Q: What does LAK on r2SCAN geometries give for a Ga atom (neighbours O at 1.78, 1.89 and 1.90 Å; H at 1.58 Å; nearest metal Zn at 3.07 Å; 1.58 Å from the defect) at an O vacancy holding one H (charge -1; as H on metal; the missing O was bonded to 1 In, 2 Ga and 1 Zn; nearest metals Ga at 1.8 Å, In at 2.5 Å, Ga at 2.5 Å, Zn at 2.7 Å and Zn at 2.9 Å) in InGaZnO4 (amorphous, low density, 5.53 g/cm³) (remark: such values missed their lab check; a learned potential made the glass; it may ionize in a larger cell; metals trap two of the electrons, and in HSE06 such forms are almost never as stable as charge +1; includes a lasting rearrangement of the glass)?
A: The ⁷¹Ga quadrupole coupling constant (C_Q) is -25.3 MHz and the ηQ is 0.35.